SrNiP2O7 in P21/c, at 300 K by r²SCAN+U => lattice thermal conductivity (a) 2.8 W/(m K), lattice thermal conductivity (b) 2.7 W/(m K), lattice thermal conductivity (c) 2.4 W/(m K)
Ba2SiSe2S2 in P21/m, No. 11, absolute temperature 300 K by r²SCAN+rVV10 => frequency below which heat is carried in 100 nm grains (50%) 36 cm-1, frequency below which heat is carried in 100 nm grains (90%) 163 cm-1
BaSrZnP2 in Cmc21, No. 36 by r²SCAN+rVV10 => theoretical non-polar reference's band gap 0.67 eV
LaGaO3 in I4/mcm, No. 140, electron transport by HSE06+SOC => Seebeck coefficient at 900 K (doping 1e+18 per cm³) -564 μV/K, Seebeck coefficient at 900 K (doping 1e+19 per cm³) -368 μV/K, Seebeck coefficient at 900 K (doping 1e+20 per cm³) -181 μV/K
Ir3Si in I4/mcm, No. 140 by DFT (r2SCAN) => mean phonon frequency (Ir) 146 cm-1, mean phonon frequency (Si) 307 cm-1
chalcopyrite CuBS2, electron transport by PBEsol on HSE06 bands+SOC => drift mobility at 300 K 820 cm²/(V s), weighted mobility at 300 K 230 cm²/(V s), diffusion coefficient at 300 K 21 cm²/s, momentum relaxation time at 300 K 200 fs, acoustic branches share of resistance to nearest 5 percent 30, conductivity mass at 300 K 0.43 m_e
Li3RhH4 in Cmcm, No. 63 by DFT (r2SCAN) => rms displacement at 298 K (H, a) 0.206 Å, rms displacement at 298 K (H, b) 0.155 Å, rms displacement at 298 K (H, c) 0.159 Å
ordered Ga0.875Al0.125Sb in F-43m, No. 216, electron transport by r²SCAN+SOC (remark: The undoped crystal's own electrons and holes change the coefficient by 10 μV/K or more up to 10¹⁸ per cm³ at 600 K and up to 10¹⁹ at 900 K, and the second set's often at heavier doping and lower temperature too. Those values hang on the gap, and on giving electrons and holes the same relaxation time. r2SCAN usually makes a gap too narrow. HSE06 gives these bands a gap of 0.76 eV) => highest power factor over relaxation time (with a coefficient of at least 100 microvolt per K, 300 K) 8.4 ×10¹⁰ W/(m K² s), highest power factor over relaxation time (with a coefficient of at least 100 microvolt per K, 600 K) 26 ×10¹⁰ W/(m K² s), highest power factor over relaxation time (with a coefficient of at least 100 microvolt per K, 900 K) 63 ×10¹⁰ W/(m K² s)